First-principles data

## Al3Sc (scandium trialuminide) in Pm-3m, #221, Hf_Al center
r2SCAN results
relaxation volume (216-site supercell): 12.3 Å³
distance from the defect atom to the nearest Al atom: 2.88 Å
Bader charge of the Hf defect atom: 0.38 e

## Zr-doped wurtzite GaN with Zr on 12.5% of cation sites and charge-compensating vacancies on 4.17% of cation sites, stress-free, one quasi-random Ga40Zr6N48 cell, single domain
HSE06 results
remark: the same calculation in r2SCAN+rVV10 missed its lab check
piezoelectric constant d33: 6.7 pm/V
piezoelectric constant d31: -2.4 pm/V
piezoelectric constant d15: -2.8 pm/V
piezoelectric constant d33,f of a clamped film (along c): 5.05 pm/V

## dissociation of adsorbed PH3 into PH2* and H* on Al-terminated RuAl(100)
harmonic transition-state theory on r2SCAN+rVV10//rev-vdW-DF2 results
remark: the same calculation in rev-vdW-DF2 missed its lab check on barriers; further bonds break past the saddle
log10 of the forward rate constant in s⁻¹ (200 °C): 6.0
log10 of the forward rate constant in s⁻¹ (300 °C): 7.3
log10 of the forward rate constant in s⁻¹ (400 °C): 8.3
log10 of the backward rate constant in s⁻¹ (300 °C, per site at unit coverages): 4.1
log10 of the reaction probability per collision from the gas (300 °C): -2.5

## Rh(cyclo[CCH2CH2CHCHCH2CH2CH])/Rh(211)
optB88-vdW//rev-vdW-DF2 results
remark: the same calculation in rev-vdW-DF2 missed its lab check
formation energy (against Rh(s), CH4(g) and H2(g)): 6.00 eV

## reaction TiCl* → Ti* + Cl* on Si-terminated C54-TiSi2(111) precovered with 8.8 Si per nm², 1.36 nm² cell
harmonic transition-state theory on r2SCAN+rVV10//rev-vdW-DF2 results
remark: the same calculation in rev-vdW-DF2 missed its lab check on clean surfaces' barriers
log10 of the forward rate constant in s⁻¹ (200 °C): 0.7
log10 of the forward rate constant in s⁻¹ (300 °C): 2.7
log10 of the forward rate constant in s⁻¹ (400 °C): 4.1
log10 of the backward rate constant in s⁻¹ (300 °C, per site at unit coverages): 10.0

## Al(111) with adsorbed NH2 and no other surface species or termination layer, coverage 0.91 per nm², intact
vdW-DF2 results
remark: the same calculation in r2SCAN+rVV10 missed its lab check
adsorption energy (negative if bound): -2.84 eV

## amorphous SiO2 surface with an OH density of 4.1 nm⁻², reaction O-H* + Ti(NMe2)4 → O-Ti(NMe2)3* + HNMe2 (Ti(NMe2)4 = tetrakis(dimethylamido)titanium) at a full inhibitor layer of bis(dimethylamino)dimethylsilane (bound by SiMe2(NMe2)2 + H* → SiC4H12N* + C2H7N; 2.1 per nm²), 1.45 nm² cell
r2SCAN+rVV10 results
remark: not checked against measurements; an unconfirmed saddle; one patch of a glass that a learned potential made; the slab has a lower form
transition-state energy (relative to the separated reactants): -0.23 eV
activation barrier (from the adsorbed state): 0.48 eV
shift of the transition-state energy by the inhibitor (inhibited less uninhibited surface, each at its best site): 1.13 eV

## Ga adatom on free-standing graphene with a divacancy having 4 edge C atoms substituted by N
RPBE on r2SCAN+rVV10 geometries results
remark: the same calculation in r2SCAN+rVV10 missed its lab check
binding energy (at its deepest site, against the free atom, positive if bound): 3.89 eV
energy relative to an adatom on the pristine sheet (at its deepest site): -3.41 eV

## amorphous multicomponent oxide with In, Ga and Zn cations in a mole ratio of 2:3:1, Zn atom (bonded to 4 O at 1.96 to 1.99 Å), defect-free, quenched sample 2
r2SCAN with semicore states results
remark: such values missed their lab check; a learned potential made the glass
quadrupole coupling C_Q of ⁶⁷Zn: -20.3 MHz

## vapor-phase conversion of WF6 and Al(CH3)3 into W(CH3)F5 and Al(CH3)2F by exchange of ligands
PW6B95-D3(BJ)//ωB97X-D3(BJ) results
remark: not checked against measurements
reaction enthalpy at 298 K: -31.4 kJ/mol

## zincblende gallium monoarsenide in F-43m, #216, Sc_Ga center, neutral, 1e20 defects/cm³
r2SCAN + T-matrix and Boltzmann transport results
remark: this method missed its lab check
lattice thermal conductivity at 300 K (with only the defect's mass change): 40.2 W/(m K)
lattice thermal conductivity at 300 K (with only the defect's force-constant change): 25.6 W/(m K)

## gaseous C2Cl4⁺, doublet, cation of: tetrachloroethylene
ωB97X-D3(BJ) results
C-Cl bond length: 1.657 Å
C-C distance: 1.424 Å